Simulation summary

| formula | space group | case | theory | theoretical smallest direct gap [eV] |
|---|---|---|---|---|
| orthorhombic K6SbPTe8 | #38 | - | hybrid DFT (HSE06) | 1.051 |
| Rb2ZrF6 | P-3m1 | - | HSE06@PBE | 9.460 |
| Al8Te2Se3S3 | Cm | -2.25% biaxial strain in the (100) plane | r2SCAN+D3(BJ) | 1.196 |
| monoclinic ZnCd2MgTe4 | #8 | - | PBE0@PBE | 2.420 |